According to r2SCAN, rhombohedral intermetallic AgCdAl8 [R3m] has a logarithmic mean energy of the phonons that couple of 22.5 meV, a London penetration depth without defects in r2SCAN of 28 nm, a coherence length without defects in r2SCAN of 7878 nm and a product of λ and the phonons' mean square energy in r2SCAN of 279 meV².

According to PBEsol, cubic intermetallic SrLaTl2 [Fm-3m] has a logarithmic mean energy of the phonons that couple of 5.9 meV, a London penetration depth without defects of 57 nm, a coherence length without defects of 172 nm, a spread of the superconducting gap over the Fermi surface of 14 % and a product of λ and the phonons' mean square energy of 44 meV².

According to PBEsol, cubic ordered Ta0.25Nb0.75 [Fm-3m] has a logarithmic mean energy of the phonons that couple of 13.5 meV, a London penetration depth without defects of 32 nm, a coherence length without defects of 29 nm, a spread of the superconducting gap over the Fermi surface of 21 % and a product of λ and the phonons' mean square energy of 311 meV².

According to PBEsol, tetragonal intermetallic SrIn2Ga2 [I4/mmm] has a logarithmic mean energy of the phonons that couple of 9.3 meV and a product of λ and the phonons' mean square energy of 52 meV².

At the PBEsol level, LaSn2 [Cmmm] shows a logarithmic mean energy of the phonons that couple of 8.5 meV, a London penetration depth without defects of 55 nm, a coherence length without defects of 730 nm and a product of λ and the phonons' mean square energy of 61 meV².

According to PBEsol, L12 ZrIr3 [Pm-3m] has a logarithmic mean energy of the phonons that couple of 15.9 meV, a London penetration depth without defects of 37 nm, a coherence length without defects of 1939 nm and a product of λ and the phonons' mean square energy of 122 meV².

According to r2SCAN, rhombohedral Ti5AlC3H [R3m] has a logarithmic mean energy of the phonons that couple of 36.4 meV, a London penetration depth without defects in r2SCAN of 72 nm, a coherence length without defects in r2SCAN of 3346 nm and a product of λ and the phonons' mean square energy in r2SCAN of 838 meV².

At the PBEsol level, hexagonal intermetallic Zr6TcPb2 [P-62m] shows a logarithmic mean energy of the phonons that couple of 11.9 meV, a London penetration depth without defects of 80 nm, a coherence length without defects of 53 nm, a spread of the superconducting gap over the Fermi surface of 44 % and a product of λ and the phonons' mean square energy of 156 meV².

According to PBEsol, LaAg5 [F-43m] has a logarithmic mean energy of the phonons that couple of 8.8 meV and a product of λ and the phonons' mean square energy of 29 meV².

At the PBEsol level, LaPtSi [I41md] shows a logarithmic mean energy of the phonons that couple of 12.1 meV, a London penetration depth without defects of 93 nm, a coherence length without defects of 42 nm and a spread of the superconducting gap over the Fermi surface of 56 %.

At the PBEsol level, trigonal actinium thorium bismuth antimonide AcTh2BiSb2 [P-3m1] shows a logarithmic mean energy of the phonons that couple of 9.5 meV and a product of λ and the phonons' mean square energy of 33 meV².

According to PBEsol, cubic niobium technetium antimonide NbTcSb [F-43m] has a logarithmic mean energy of the phonons that couple of 14.6 meV, a London penetration depth without defects of 62 nm, a coherence length without defects of 15 nm, a spread of the superconducting gap over the Fermi surface of 26 % and a product of λ and the phonons' mean square energy of 351 meV².

According to PBEsol, CaAlSi [I41md] has a logarithmic mean energy of the phonons that couple of 7.8 meV, a London penetration depth without defects of 73 nm, a coherence length without defects of 49 nm, a spread of the superconducting gap over the Fermi surface of 35 % and a product of λ and the phonons' mean square energy of 254 meV².

At the PBEsol level, TiMo2B4 [Immm] shows a logarithmic mean energy of the phonons that couple of 36.2 meV, a London penetration depth without defects of 40 nm, a coherence length without defects of 740 nm, a spread of the superconducting gap over the Fermi surface of 78 %, a product of λ and the phonons' mean square energy of 906 meV² and a thermodynamic critical field at 0 K of 9 mT.

According to PBEsol, TcBe2 [Fd-3m] has a logarithmic mean energy of the phonons that couple of 28.1 meV, a London penetration depth without defects of 40 nm, a coherence length without defects of 407 nm, a spread of the superconducting gap over the Fermi surface of 29 % and a product of λ and the phonons' mean square energy of 566 meV².

At the PBEsol level, TaIrZn [Cmcm] shows a logarithmic mean energy of the phonons that couple of 11.1 meV, a London penetration depth without defects of 57 nm, a coherence length without defects of 116 nm, a spread of the superconducting gap over the Fermi surface of 102 %, a product of λ and the phonons' mean square energy of 127 meV² and a thermodynamic critical field at 0 K of 38 mT.